{"compound": "CdSnO3", "space_group": "Pnma", "method": "r²SCAN", "lowest optical-branch frequency at the BZ center (negative for an imaginary mode) [cm⁻¹]": 60.93}
{"compound": "CaNiZn4", "space_group": "P-6m2, hexagonal", "method": "SevenNet-0 (machine-learned potential)", "Voigt–Reuss–Hill shear modulus [GPa]": 21.01, "aggregate Young's modulus Y (VRH) [GPa]": 57.00, "elastic stiffness coefficient c11 [GPa]": 81.78, "elastic stiffness coefficient c12 [GPa]": 48.74, "elastic stiffness coefficient c13 [GPa]": 56.67, "elastic stiffness coefficient c33 [GPa]": 125.1}
{"compound": "Ba2HgCu", "space_group": "R3m, rhombohedral", "method": "PBEsol", "Debye temperature derived from elastic moduli [K]": 96.42}
{"compound": "Ta5Ge", "space_group": "Cmmm, orthorhombic", "method": "HSE06", "remark": "without LO-TO splitting", "maximum zone-center phonon frequency (no LO-TO splitting) [cm⁻¹]": 206}
{"compound": "Ta2W3IrAl2", "space_group": "P4mm, tetragonal", "method": "PBEsol", "K0 [GPa]": 238}
{"compound": "AlScInN3", "space_group": "P2/m, monoclinic", "method": "PBEsol", "enthalpy of formation [eV per atom]": -0.93}
{"compound": "HfSn2S6", "space_group": "R-3, rhombohedral", "method": "rVV10", "K0 [GPa]": 35}
{"compound": "AgIn2BiI6", "space_group": "R3", "method": "PBEsol", "elastic stiffness coefficient c13 [GPa]": 17.98, "elastic stiffness coefficient c33 [GPa]": 23.65, "elastic stiffness coefficient c44 [GPa]": 5.56, "Hill-averaged Poisson ratio": 0.416, "vL (polycrystal) [km s⁻¹]": 2.205, "polycrystalline transverse sound velocity [km s⁻¹]": 0.836}